Computed values

r²SCAN predicts that PdPtSb (Pnma, orthorhombic) has a quadrupole coupling size (Sb) of 229 MHz and a highest NQR line (Sb) of 68.3 MHz.